First-principles data

formula, system, theory, remark, result
unmodified iridium (111), "ordered monolayer of the carboxylic acid C19H38O2 (R-COOH → RCOO* + ½ H2, R = octadecyl)", rev-vdW-DF2, this kind of calculation missed its lab check, "most favourable monolayer density in terms of energy per molecule (of 3.93, 4.49 and 5.24) 4.49 molecules/nm²"
"Al2O3(0001) (α phase, clean surface)", "ordered monolayer of the carboxylic acid C5H10O2 (R-COOH → RCOO* + H*, R = butyl, H* on a surface anion)", r2SCAN+rVV10 on rev-vdW-DF2 geometries, "this kind of calculation missed its lab check; at one density or more, a surface atom has sunk, which raises the work function, and another form may be as low", "most favourable monolayer density in terms of energy per molecule (of 2.56, 3.41 and 5.11) 2.56 molecules/nm²"